Computed values

Calculations on the gas-phase electron-impact dissociative ionization MoOClBr + e⁻ → Cl⁺ + MoOBr + 2e⁻ with CCSD(T)//ωB97X-D3(BJ) (remark: not checked against measurements; some of this molecule's thresholds have a large triples correction) yield a thermodynamic threshold energy at 0 K of 17.27 eV. With ωB97M-V//ωB97X-D3(BJ), we obtain for the gas-phase ion-pair formation e⁻ + TiCl(OMe)3 → TiCl(OMe)2⁺ + OCH3⁻ + e⁻ (remark: not checked against measurements) a thermodynamic threshold energy at 0 K of 9.86 eV. Calculations on the gas-phase dissociative electron attachment e⁻ + Ta(OEt) → Ta + OEt⁻ with ωB97M-V//ωB97X-D3(BJ) (remark: not checked against measurements; includes a large, rough spin-orbit shift; an atom's spin-orbit lowering may be too small) yield a thermodynamic threshold energy at 0 K of 2.67 eV. With r2SCAN-D4//ωB97X-D3(BJ), we obtain for the gas-phase ion-pair formation e⁻ + SeEtCl → SeCl⁻ + C2H5⁺ + e⁻ (remark: not checked against measurements) a thermodynamic threshold energy at 0 K of 8.34 eV. With ωB97M-V//ωB97X-D3(BJ), we obtain for the gas-phase ion-pair formation e⁻ + SiClBr3 → SiBr3⁺ + Cl⁻ + e⁻ (remark: not checked against measurements) a thermodynamic threshold energy at 0 K of 8.51 eV. Calculations on the gas-phase dissociative electron attachment e⁻ + tBuCHO → tBu⁻ + HCO (parent molecule: 2,2-dimethylpropanal) with CCSD(T)//ωB97X-D3(BJ) (remark: not checked against measurements) yield a thermodynamic threshold energy at 0 K of 3.47 eV. Calculations on the gas-phase dissociative electron attachment e⁻ + CHF=CF → CHFC + F⁻ (parent molecule: 1,2-difluorovinyl radical) with r2SCAN-D4//ωB97X-D3(BJ) (remark: not checked against measurements) yield a thermodynamic threshold energy at 0 K of 1.50 eV. With PBE0-D3(BJ)//ωB97X-D3(BJ), we obtain for the gas-phase dissociative ionization e⁻ + BCl(NH2) → BCl⁺ + NH2 + 2 e⁻ (remark: not checked against measurements) a thermodynamic threshold energy at 0 K of 14.02 eV. Calculations on the gas-phase dissociative electron attachment e⁻ + InH3(PMe3) → InH2(PMe3) + H⁻ with PBE0-D3(BJ)//ωB97X-D3(BJ) (remark: not checked against measurements) yield a thermodynamic threshold energy at 0 K of 2.41 eV. Calculations on dissociative ionization of gas-phase PdCl2 by electron impact to give PdCl⁺ + Cl + 2e⁻ with ωB97M-V//ωB97X-D3(BJ) (remark: not checked against measurements) yield a thermodynamic threshold energy at 0 K of 11.88 eV. With ωB97M-V//ωB97X-D3(BJ), we obtain for the gas-phase dissociative ionization e⁻ + MoCp(allyl)(CO) → MoCp(allyl)⁺ + CO + 2 e⁻ (remark: not checked against measurements; a ground state's spin is unsure) a thermodynamic threshold energy at 0 K of 7.74 eV. With ωB97M-V//ωB97X-D3(BJ), we obtain for the gas-phase dissociative ionization e⁻ + SiI(OMe)2 → SiI(OMe) + OCH3⁺ (rearranged) + 2 e⁻ (remark: not checked against measurements) a thermodynamic threshold energy at 0 K of 9.93 eV.